DFT results

compound; symmetry; functional; magnetic moment per atom [μ_B/atom]
Li9Ag4; Fmm2, orthorhombic; r2SCAN; 0.00
Cs2BiSb2; Fmmm, orthorhombic; r2SCANh; 0.00